Calculated properties

Q: What does DFT-r2SCAN give for Ag2S6ScZr2 (space group P-31m)?
A: The mean atomic volume is 21 Å³/atom.

Q: What does r2SCAN+rVV10 give for KNaCuBr3 (space group P21/m)?
A: The mean atomic volume is 28 Å³/atom.